Simulation summary

shorted PbZr0.5Ti0.5O3-based FeCAP (P4mm phase, (001) orientation) with Pt(001) electrodes, 17 cation planes thick, ending in PbO, ordered alloy, fcc Pt strained to fit the film, abrupt single-domain model, planes counted from the interface that the polarization points away from | r2SCAN+rVV10 (remark: not checked against measurements) | cation–anion polar displacement along the film normal in cation plane 7: 0.46 angstrom | cation–anion polar displacement along the film normal in cation plane 8: 0.35 angstrom | cation–anion polar displacement along the film normal in cation plane 9: 0.47 angstrom | cation–anion polar displacement along the film normal in cation plane 10: 0.35 angstrom | cation–anion polar displacement along the film normal in cation plane 11: 0.47 angstrom | cation–anion polar displacement along the film normal in cation plane 12: 0.35 angstrom